First-principles data

Within r²SCAN+U, MoCrGa2O6 [C2/c] is found to have a shortest Ga–O bond length of 1.82 Å, a shortest Cr–O bond length of 1.95 Å and a shortest Mo–O bond length of 2.12 Å.
Within r2SCAN, WYN3 [P21/m] is found to have a shortest W–N bond length of 1.82 Å and a shortest Y–N bond length of 2.35 Å.